formula; space group; theory; result
Zr3Ti3GaSb2; P-62m, hexagonal; DFT (r2SCAN); "NN Ti–Ga separation 2.59 Å; NN Ti–Sb separation 2.86 Å; NN Zr–Ga separation 2.89 Å"
Pd3Sn2P; Cmc21, orthorhombic; DFT (r2SCAN); "Drude plasma energy ħΩ_p 3.74 eV; root-mean-square Fermi velocity 5.74 ×10⁵ m/s; interconnect figure of merit ρλ 21.9 ×10⁻¹⁶ Ω m²; plasma frequency along the direction where it is lowest 3.63 eV; largest intraband plasma frequency 3.95 eV; best-axis ρλ 20.5 ×10⁻¹⁶ Ω m²"
Hf2Co; Pnma, orthorhombic; DFT (r2SCAN); "interband imaginary permittivity ε″ at 3 eV 20; interband imaginary permittivity ε″ at 5 eV 10"
Ba2(CN2)BrCl; Cm; r2SCAN+rVV10; "C11 82.2 GPa; C12 30.5 GPa; C13 36.0 GPa; C22 53.7 GPa; C23 30.4 GPa; C33 41.1 GPa"
Zn2HfF8; C2/m, monoclinic; DFT (r2SCAN); "electron effective mass along [10−1] 0.58 m_0; effective mass of electrons along the crystallographic b axis 0.60 m_0; m_e* (24° from c*) 0.61 m_0"
Ga2(TeO3)3·3H2O; R3c, rhombohedral; DFT (r2SCAN); "E above hull 15 meV atom⁻¹; cohesion energy 3.91 eV atom⁻¹; crystal density 4.67 g/cm^3; E_form (SOC) -1.268 eV atom⁻¹"
MgZr2Ti; P4/mmm, tetragonal; DFT (r2SCAN); "interband imaginary permittivity ε″ at 0.5 eV 43; interband imaginary permittivity ε″ at 0.75 eV 41; interband imaginary permittivity ε″ at 1 eV 39; interband imaginary permittivity ε″ at 1.25 eV 40; interband imaginary permittivity ε″ at 1.5 eV 44; interband imaginary permittivity ε″ at 2 eV 26"
Na3Zn2RhO6; C2/m, monoclinic; DFT (r2SCAN); volume 10.7 Å^3/atom
AgPuO3; Pnma, orthorhombic; r2SCAN+U; magnetic moment at the Pu site 2.80 μB
Zr2ZnIn3; Cmmm; DFT (r2SCAN); "C44 67.6 GPa; C55 74.8 GPa; C66 53.5 GPa"
Ti(TeO3)2; P21/c, monoclinic; r2SCAN shifted to the HSE06 gap; "threshold energy for direct absorption of 1 per micrometer 4.25 eV; calculated E_onset − E_g 0.21 eV; threshold energy for direct absorption of 10 per micrometer 4.41 eV; direct-transition absorption coefficient α(589 nm) 0.00 per μm; theoretical maximum power conversion efficiency of a 0.5 μm thick solar cell from direct absorption 0.0 %"
HfCu2Zn2; Pmmn, orthorhombic; DFT (r2SCAN); ρλ along the worst axis 23.2 ×10⁻¹⁶ Ω m²